Calculated properties

formula	space group	case	functional	remark	result
HfAuN	R-3m	(10-11) surface, 12.1 Å film	SevenNet-l3i5 (machine-learned potential)	doubtful: the cells may differ in a second way, such as a distortion that only some of them made, so their differences needn't come from the stated change	surface energy 0.99 J/m2
Ba6PdAg5 intermetallic	C2/m, No. 12	neutral Pd_i center, 36-atom cell	r2SCAN+D3(BJ)-ATM	-	density of states within about 0.4 eV of the Fermi level 0.690 states/eV per atom
RuNiPt4 intermetallic	Amm2, No. 38	-	GGA-PBEsol	-	formation energy 0.05 eV/atom
Cd2Cu3Ga intermetallic	P6_3/mmc, No. 194	-	mBEEF	doubtful: it includes the strain energy of another functional's geometry	formation energy -0.09 eV/atom
niobium copper silicide Nb2CuSi2	Immm, No. 71	(100) surface plane, 12.8 Å film	GGA-PBEsol	-	surface energy 2.60 J/m2
vanadium ruthenium oxide VRuO3	P-1, No. 2	(010) surface plane, 4.2 Å film	GGA-PBEsol	-	largest spin moment on one atom 0.000 μB
thallium manganese tin chloride Tl2MnSnCl6	R-3, No. 148	(11-20) surface plane, 14.8 Å film	BEEF-vdW	not the ground state	net magnetic moment 0.50 μB/atom
cobalt copper telluride Co3Cu3Te8	R-3m, No. 166	-	LDA	-	density of states within about 0.4 eV of the Fermi level 0.598 states/eV per atom
CaCu2Al intermetallic	R3m, No. 160	(11-20) surface plane, 4.2 Å film	r²SCAN	-	mean distance to the nearest neighbour 2.522 Å; distance between the film's outermost nuclei 2.190 Å; shortest distance between two atoms 2.381 Å
W2Co3Pt4 intermetallic	C2/m, No. 12	-	GGA-PBEsol	-	lattice constant a 8.597 Å; lattice constant b 3.770 Å; lattice constant c 7.963 Å; density 18.10 g/cm³; mean distance to the nearest neighbour 2.568 Å; β of the conventional cell 109.6 °
WMo2Ru5 intermetallic	Fmm2, No. 42	neutral W_Ru center (site 1 of 3), 32-atom cell, from the pure elements	HSE	doubtful: it includes the strain energy of another functional's geometry	formation energy 1.24 eV
palmierite-type Ba3O8P2	-	Sc_Ba center (6-fold site), 16.7% Sc	HSE	-	net spin moment of the cell 1 μB
ScPd14Zn intermetallic	P4/mmm, No. 123	Au_Pd center (site 2 of 5), 3.57% Au	TM	-	density of states within about 0.4 eV of the Fermi level 1.055 states/eV per atom
Ga3Al2SbN3As3	P31m	(10-10) surface, 15.4 Å film	GGA-PBEsol	-	surface energy -0.54 J/m2
rock-salt tin(II) selenide	Fm-3m, No. 225	Tl_Sn center, 1 in 16	LDA	-	theoretical gap between filled and empty levels 0.000 eV
MgIrRhAl	F-43m	-	r²SCAN	doubtful	density of states within about 0.4 eV of the Fermi level 0.315 states/eV per atom
Co3Ni intermetallic	Pmmn, No. 59	-	r²SCAN	-	lattice constant a 3.997 Å; lattice constant b 4.965 Å; lattice constant c 4.269 Å; density 9.231 g/cm³; mean distance to the nearest neighbour 2.450 Å; shortest distance between two atoms 2.448 Å
hafnium molybdenum chromium nitride HfMo2CrN4	Pm, No. 6	neutral V_Hf center (site 2 of 2), 32-atom cell	PBEsol+DMFT	-	largest lasting moment of a d shell in the paramagnet 2.786 μB; largest instantaneous moment of a d shell 3.056 μB
IrLaO6Sb (11-20) surface	P312, No. 149	7.9 Å film	GGA-PBEsol	-	surface energy 1.27 J/m2
MnPt2Cu6 intermetallic	C2/m, No. 12	(100) surface plane, 5.3 Å film	GGA-PBEsol	not the ground state	density of states within about 0.2 eV of the Fermi level 0.425 states/eV per atom; spin polarisation near the Fermi level -18.03 %; largest spin moment on one atom 3.575 μB
Ba2N3P (110) surface	Cmcm, No. 63	16.4 Å film	HSE	-	ionization energy 2.82 eV
Cr8Co intermetallic	I4/mmm, No. 139	(110) surface plane, 11.9 Å film	MEAM (force field)	-	surface energy 2.20 J/m2
YScCu2Ga2	P-3m1	(11-20) surface, 4.2 Å film	HSE	-	theoretical band gap 0.00 eV
iron manganese tin nitride Fe2MnSnN	P4/mmm, No. 123	Co_Fe center, 1 in 12	PBEsol+DMFT	-	largest lasting moment of a d shell in the paramagnet 1.756 μB; largest instantaneous moment of a d shell 2.533 μB
MnCu4In intermetallic	P6_3mc, No. 186	neutral Cu_Mn center, 36-atom cell, from the pure elements	MACE-MPA-0 (machine-learned potential)	-	formation energy 0.19 eV
ZrTaIr2 intermetallic	P4/mmm, No. 123	(110) surface plane, 6.3 Å film	PET-OMAD-S (machine-learned potential)	-	surface energy 2.42 J/m2
C15 Co2Ti	Fd-3m, No. 227	Ta_Co center, 1 in 16	LDA	-	density of states within about 0.4 eV of the Fermi level 1.391 states/eV per atom
ScMnGe	P4/nmm	(001) surface, 13.4 Å film	r²SCAN	doubtful	surface energy 1.01 J/m2
Ba5In2Sn intermetallic	Fmmm, No. 69	Sb_Sn center, 1 in 4	r2SCAN+SOC	-	density of states within about 0.4 eV of the Fermi level 0.942 states/eV per atom
Zn2Hg3SeTe4	C2	-	r²SCAN	doubtful: the gap is so narrow that the bands may be inverted	mean electron effective mass 0.03 m_e
potassium iridium sulfide KIrS2	-	(11-20)-oriented film, about 11 Å thick (on the ordered crystal's own axes), with Rb for the outermost K	HSE	-	ionization energy 3.54 eV
ordered Hf0.25Ti0.75Si	Pmc2_1, No. 26	-	GGA-PBEsol	-	formation energy -0.85 eV/atom